First-principles data

We ran HSE12s on orthorhombic VPd2 [Immm] (-0.8% strain applied along the [001] axis) and found that its electronic density of states near the Fermi level (within about 0.2 eV) is 0.620 states/eV per atom, its ⟨vF⟩ is 5.434 10⁵ m/s, its strain energy is 0.249 meV/atom and its uniaxial stress (tension positive) is -0.990 GPa. When rhombohedral Pb2SbBr [R-3m] is calculated with PBE0 (remark: doubtful: the run may have ended in a false, metastable or unconverged electronic or spin state), the computed bandgap energy is 0.2 eV. When rhombohedral Ga3B2As4Sb [R3m] is calculated with PBEsol, the atomic volume is 20 Å3/atom. When NiAs-type BaO (+2% (10-10) biaxial strain, out-of-plane dimension fixed) is calculated with PET-OMAD-S+D3(BJ) (machine-learned potential), the strain energy is 8.338 meV/atom and the ⟨σ∥⟩ (tension positive) is 3.270 GPa. We ran LAK on orthorhombic In5Sb3Te3 [Pmm2] (remark: doubtful: it includes the strain energy of another functional's geometry) and found that its formation energy per atom is -0.4 eV atom⁻¹. We ran PBEsol on anatase TiO2 [I41/amd] and found that its C33 is 192.1 GPa, its C44 is 46.07 GPa, its Poisson's ratio (Hill) is 0.363, its isotropic aggregate VP is 8.280 km s⁻¹, its speed of sound (shear waves, polycrystal) is 3.842 km s⁻¹ and its elastic Debye temperature θD is 573.3 K. As measured, TiO2 (P42/mnm) has a Poisson's ratio of 0.28 (296 K, purity 99.6%, sample density 4.01 g/cm3). As measured, TiO2 (rutile, P42/mnm) has a longitudinal speed of sound of 9.2 km/s (single crystal, 298 K, Hill average from single-crystal constants, Brillouin scattering), a transverse speed of sound of 5.15 km/s (polycrystal) and a Debye temperature of 784.4 K (298 K, from elastic constants, Hill average of single-crystal elastic constants, ultrasonic pulse). When hexagonal YIr [P63/mmc] (at the lattice parameters of LaIr) is calculated with HISS, the ⟨vF⟩ is 3.665 10⁵ m/s. When CsRbSrSe2O8 [R3m] is calculated with PBEsol, the atomic volume is 17 Å3/atom. When trigonal NiNbTe [P3m1] (at the lattice parameters of NiSbTe) is calculated with r2SCAN+rVV10, the magnetic moment is 0.3 μB per atom. When monoclinic RbTaSCl4 [C2] is calculated with PBEsol, the lowest zone-center optical phonon frequency (negative if imaginary) is 30.93 cm⁻¹, the average high-frequency dielectric constant is 3.774 and the isotropically averaged refractive index n(λ → ∞) is 1.943. We ran PET-OMat-S (machine-learned potential) on rhombohedral CsRbHCl [R3m] ((0001) in-plane biaxial strain of +0.8%) and found that its atomic volume is 36 Å3/atom. We ran HSE06 on tetragonal Ta3Cr2 [I4/mmm] and found that its atomic volume is 15 Å3/atom.